rev-vdW-DF2 gives monoclinic Sc₃Sb₂Te in C2/m a mean density of states in a window of roughly ±0.4 eV centred on EF of 0.443 states/eV per atom.
r2SCAN+SOC predicts that the Pb_Al defect in trigonal Ti₅NbAl₂C₄ (titanium niobium aluminum carbide) in P-3m1 (doped with 16.7% lead) has a mean density of states in a window of roughly ±0.4 eV centred on EF of 0.316 states/eV per atom.
HSE06 gives a neutral C interstitial in HfZr3 in Pmm2 (32-atom cell) a mean density of states in a window of roughly ±0.4 eV centred on EF of 0.599 states/eV per atom.
GGA-PBEsol gives tetragonal Rh₂CoAl₄ intermetallic in P4/mmm a mean density of states in a window of roughly ±0.4 eV centred on EF of 0.465 states/eV per atom.
r²SCAN predicts that the neutral Va_Au defect in cubic TaFe₄Au intermetallic in F-43m (cell size N_atoms = 24) has a mean density of states in a window of roughly ±0.4 eV centred on EF of 0.723 states/eV per atom, a DOS spin polarization near EF of -39.66 %, a total spin magnetic moment of the cell of 34.95 μ_B and a largest on-site spin moment of 2.581 μ_B.
AM05 predicts that the neutral Ni_Co defect in tetragonal CoPtNi₃Al₃ intermetallic in P4mm (cell size N_atoms = 32) has a mean density of states in a window of roughly ±0.4 eV centred on EF of 0.725 states/eV per atom.
r²SCAN predicts that the Pt_Pd defect in C11b Ti₂Pd (1 in every 9 substituted) has a mean density of states in a window of roughly ±0.4 eV centred on EF of 0.683 states/eV per atom.
r2SCAN+SOC gives the C_N defect (site 2 of 7) in rhombohedral HfZr₄Ti₂N₇ (hafnium zirconium titanium nitride) in R3m (doped with 14.3% carbon) a mean density of states in a window of roughly ±0.4 eV centred on EF of 0.338 states/eV per atom.
optPBE-vdW gives tetragonal Y₂Pd₂In intermetallic in P4/mbm a mean density of states in a window of roughly ±0.4 eV centred on EF of 0.601 states/eV per atom.
GGA-PBEsol predicts that Mg substituting for Mo in MoAl5 in R-3c (1 in 8) has a mean density of states in a window of roughly ±0.4 eV centred on EF of 0.311 states/eV per atom.
OFR2 gives monoclinic Sc₄Ni₃In intermetallic in C2/m a mean density of states in a window of roughly ±0.4 eV centred on EF of 0.687 states/eV per atom.
r²SCAN gives the Hg_Au defect in tetragonal LaAuGa₂Al₄ intermetallic in P4/mmm (doped with 12.5% mercury) (remark: doubtful) a mean density of states in a window of roughly ±0.4 eV centred on EF of 0.280 states/eV per atom.
r²SCAN predicts that tetragonal Ru₂Al₃ intermetallic in I4/mmm has a mean density of states in a window of roughly ±0.4 eV centred on EF of 0.293 states/eV per atom.
r2SCAN+rVV10 gives the As_Se defect in trigonal TaPtSe₂Te₂ in P-3m1 (1 in every 8 substituted) a mean density of states in a window of roughly ±0.4 eV centred on EF of 0.364 states/eV per atom.
GAM gives the Mo_Ag defect (site 1 of 2) in 4H-Ag (1 in every 36 substituted) a mean density of states in a window of roughly ±0.4 eV centred on EF of 0.357 states/eV per atom.
GGA-PBEsol gives Cd substituting for Pd in CaPd2Au4 in I4/mmm (1 in 8) a mean density of states in a window of roughly ±0.4 eV centred on EF of 0.323 states/eV per atom.
BEEF-vdW predicts that the Au_Pt defect in tetragonal Ba₄PtPd₂ intermetallic in I-42d (1 in every 4 substituted) has a mean density of states in a window of roughly ±0.4 eV centred on EF of 0.557 states/eV per atom.
GGA-PBEsol predicts that a neutral La vacancy (13-fold site) in La2RhPtZn4 in Amm2 (32-atom cell) (remark: doubtful: it relaxed to a cell whose proportions differ from the given one's by over 8%) has a mean density of states in a window of roughly ±0.4 eV centred on EF of 0.518 states/eV per atom.
r²SCAN predicts that orthorhombic Ba₂CuO₃ (barium copper oxide) in Immm has a mean density of states in a window of roughly ±0.4 eV centred on EF of 0.121 states/eV per atom.
HSE06 predicts that the Cd_Ga defect in trigonal BaCaZn₂Ga₂ intermetallic in P-3m1 (1 in every 8 substituted) has a mean density of states in a window of roughly ±0.4 eV centred on EF of 0.414 states/eV per atom.
HSE06 gives the Hf_Zr defect (6-fold site) in tetragonal Zr₃Ge₂ (zirconium germanide) in P4/mbm (doped with 16.7% hafnium) a mean density of states in a window of roughly ±0.4 eV centred on EF of 0.574 states/eV per atom.
vdW-DF2 gives the Sb_Cr defect in tetragonal V₂CrMn intermetallic in P4/mmm (1 in every 8 substituted) a mean density of states in a window of roughly ±0.4 eV centred on EF of 0.689 states/eV per atom.
GGA-PBEsol predicts that S substituting for N (site 3 of 4) in Ga3Al3N4P2 in P3m1 (1 in 12) has a mean density of states in a window of roughly ±0.4 eV centred on EF of 0.135 states/eV per atom.
r²SCAN predicts that orthorhombic V₃C₂ (vanadium carbide) in Cmcm has a mean density of states in a window of roughly ±0.4 eV centred on EF of 0.475 states/eV per atom.
LDA predicts that the N_O defect in a sheet of SnO (tin oxide) (doped with 25% nitrogen) has a mean density of states in a window of roughly ±0.4 eV centred on EF of 0.428 states/eV per atom.
r²SCAN predicts that the Re_Al defect (site 2 of 2) in D022 VAl₃ (1 in every 27 substituted) has a mean density of states in a window of roughly ±0.4 eV centred on EF of 0.411 states/eV per atom.
HSE06 predicts that tetragonal MgLaZn₂In intermetallic in I-4m2 has a mean density of states in a window of roughly ±0.4 eV centred on EF of 0.438 states/eV per atom.
GGA-PBEsol predicts that the neutral Va_Y defect in tetragonal LaYRh₄Si₄ (lanthanum yttrium rhodium silicide) in P4/mmm (cell size N_atoms = 40) has a mean density of states in a window of roughly ±0.4 eV centred on EF of 0.455 states/eV per atom.
HSE06 gives the La_Y defect (15-fold site) in hexagonal Y₅Sn₃ intermetallic in P6₃/mcm (1 in every 20 substituted) a mean density of states in a window of roughly ±0.4 eV centred on EF of 0.475 states/eV per atom.
vdW-DF2 gives the neutral Co_Mn defect in tetragonal Mn₂CoAl₃ intermetallic in P4/mmm (cell size N_atoms = 24) a mean density of states in a window of roughly ±0.4 eV centred on EF of 0.626 states/eV per atom, a DOS spin polarization near EF of -34.35 %, a total spin magnetic moment of the cell of 16.11 μ_B and a largest on-site spin moment of 2.303 μ_B.
HSE06 predicts that Ni substituting for Au (4-fold site) in InAu7Ge2 in I4/mmm (7.14% Ni) has a mean density of states in a window of roughly ±0.4 eV centred on EF of 0.283 states/eV per atom.
HSE06 gives hexagonal Al₃N₂As in P6₃mc a mean density of states in a window of roughly ±0.4 eV centred on EF of 0.065 states/eV per atom.